Computed values

Q: What does DFT-r2SCAN give for GaAs in F-43m (under a constant hydrostatic pressure of 8 GPa, in tension along [100], other stresses relaxed, stress and strain counted from the hydrostatic state) (remark: past the first instability in r2SCAN)?
A: The min. Ga-As distance at max. stress (neighbors defined at zero strain) is 2.53 Å and the length of the longest original Ga–As bond at the stress maximum is 2.53 Å.